Simulation summary

orthorhombic Mn2 S4 Sn1 (Cmmm), +2.4% biaxial strain in the (001) plane | GGA-PBE | largest single-site spin moment (m_max): 4.036 Bohr magnetons